[r2SCAN+rVV10] WC-type molybdenum mononitride (remark: doubtful: it includes the strain energy of another functional's geometry): energy relative to the NiAs-type phase = 72.30 meV atom⁻¹
[DFT-PBEsol] YLuAl2O6 (space group P-3m1), -1.2% biaxial strain in the (0001) plane: theoretical electronic band gap = 3.74 eV
[DFT-PBE] Sn8AuPd (space group C222), +2.25% shear, axes [001] and [100]: average nearest-neighbour interatomic distance = 2.840 angstrom, shortest Au–neighbor distance in the first coordination shell = 2.891 angstrom, largest Au–ligand distance in the first coordination shell = 2.945 angstrom
[DFT-PBE] SnMnAs (space group Fddd): volume = 18.1 Å³/atom